formula & case & method & remark & H binding energy relative to interstitial H 5.2 Å into a-Al2O3, positive if bound, EF at the VBM of a-InGaZnO4 [eV] & hydrogen binding energy with respect to interstitial H 5.2 Å into amorphous Al2O3 (positive = bound), Fermi level at the conduction-band minimum of amorphous InGaZnO4 [eV] \\
\hline
V_O + H near the interface of a-Al2O3 on a-InGaZnO4 & at a depth of 5.1 Å in amorphous Al2O3 from interface 1 & HSE06 & one site in one model; a nearby site is lower; a lower state of another sort isn't counted; a lower structure may be missing; the passivant doesn't stay bonded at the defect; not checked against measurements & 0.58 & 0.58 \\